DFT results

RuIr (space group Pm-3m, #221) | DFT-LDA (remark: doubtful) | average volume per atom 13.8 Å3/atom